According to the study of doping limits (r2SCAN+rVV10, against HSE06's band edges), 2H-WS2 has an n-type Fermi-level pinning position below the conduction band edge of -1.10 eV, a p-type dopability limit above the valence band edge of -2.20 eV and a minimum of the electron and hole doping limits of -2.20 eV. According to the study of doping limits (r2SCAN, against HSE06's band edges), CuLiP2N4 (space group C222_1) has an n-type Fermi-level pinning position below the conduction band edge of 3.77 eV and a p-type dopability limit above the valence band edge of -1.24 eV. At the the study of doping limits (r2SCAN, against HSE06's band edges) level, BaCuSF (space group P4/nmm) shows an n-type Fermi-level pinning position below the conduction band edge of 1.86 eV, a p-type dopability limit above the valence band edge of -0.56 eV and a larger of the doping-limit offsets EC − E_lim(n) and E_lim(p) − EV of 1.86 eV. According to the study of doping limits (r2SCAN+rVV10, against HSE06's band edges), Sb4As2Se3 (space group C2/m) has an n-type Fermi-level pinning position below the conduction band edge of 0.15 eV and a p-type dopability limit above the valence band edge of -0.05 eV.